crystal; case; method; remark; log10(k∞/k_coll) at 100 °C; log10(k∞/k_coll) at 200 °C; log10(k∞/k_coll) at 300 °C; log10(k∞/k_coll) at 400 °C
gas-phase ligand exchange Ir(Me-amd)(CO)2 + Al(CH3)3 → Ir(CH3)(CO)2 + Al(Me-amd)(CH3)2; Me-amd: N,N'-dimethylacetamidinate; transition-state theory with Eckart tunneling on ωB97M-V//ωB97X-D3(BJ); "not checked against measurements; one step's saddle wasn't found in DFT; overstated, as the saddle lies below the reactants; the pair may be trapped as a complex"; -3.7; -3.8; -4.3; -4.5
bimolecular gas-phase exchange MoI4 + SiH(CH3)3 → MoHI3 + SiI(CH3)3; -; transition-state theory with Eckart tunneling on ωB97M-V//ωB97X-D3(BJ); not checked against measurements; -15.3; -13.2; -11.9; -10.9